First-principles data

Within RPBE//r2SCAN+rVV10, the reaction toluidine → C7H8N* + H* (by N-H scission; toluidine = p-toluidine) on clean Ru(0001) (1.01 nm² supercell) (remark: not checked against measurements) is found to have an annealed-surface reaction energy, separated reactants to adsorbed products of -0.75 eV.
the reaction Ni(dmap)* → Ni(CH3N(CH2)CH2CH(CH3)O)* + H* on Ni(111) (dmap: 1-dimethylamino-2-propoxide) was studied in r2SCAN+rVV10//rev-vdW-DF2 (remark: this method puts whole depositions too far uphill), where its surface reaction energy ΔE, each adsorbate in its own cell equals 0.06 eV.
Within optB88-vdW//rev-vdW-DF2, COOH(ads) → CO₂(ads) + H(ads) on the Mo(111) surface (remark: not checked against measurements) is found to have a surface reaction energy ΔE, each adsorbate in its own cell of -1.09 eV.
Within RPBE//rev-vdW-DF2, CH₂CC* → CHCC* + H* on Al/Rh-terminated RhAl(110) (remark: not checked against measurements) is found to have a surface reaction energy ΔE, each adsorbate in its own cell of 0.51 eV.
the reaction Ti(NH₂)I₄* + H* → Ti(NH₂)I₃* + HI* on the N/Ti-terminated TiN(100) surface was studied in rev-vdW-DF2 (remark: this method puts whole depositions too far uphill), where its surface reaction energy ΔE, each adsorbate in its own cell equals 0.15 eV.
The reaction SiH2Cl* + H* → SiH2* + HCl(g) (elimination from an adsorbed fragment; the group's Cl leaves with the other site's H) at two neighbouring atoms of a step's edge (Si-SiH2Cl and Si-H) on otherwise H-saturated Si(001)(2×1) containing SB steps without rebonding (4.73 nm² surface cell) was studied in HSE06-D3(BJ)//r2SCAN+rVV10 (remark: not checked against measurements), where its ΔEr at the best site identified, products at infinite separation equals 1.98 eV.
The reaction HfCp(NMe2)3 → C11H22HfN3* + H* (by C-H scission; HfCp(NMe2)3 = (cyclopentadienyl)tris(dimethylamido)hafnium) at a full inhibitor layer of bis(dimethylamino)dimethylsilane (bound by SiMe2(NMe2)2 → SiC4H12N* + C2H6N*; 1.3 per nm²), less one molecule per cell, on clean W(110) (1.48 nm² supercell) was studied in r2SCAN+rVV10 (remark: not checked against measurements), where its reaction energy to the adsorbed products, relative to the separated reactants equals -2.77 eV.
The reaction [CH2O3S]H* + RuO4 → [CH2O3S]ORuO2(OH)* at a full inhibitor layer of methanesulfonic acid (bound by MeSO3H + OH* → CH3SO3* + H2O; 3.4 per nm²) on a-SiO₂ slab with 4.1 surface OH per nm² (1.45 nm² supercell) was studied in rev-vdW-DF2//r2SCAN+rVV10 (remark: not checked against measurements; one patch of a glass that a learned potential made; the slab has a lower form), where its reaction energy to the adsorbed products, relative to the separated reactants equals -0.83 eV.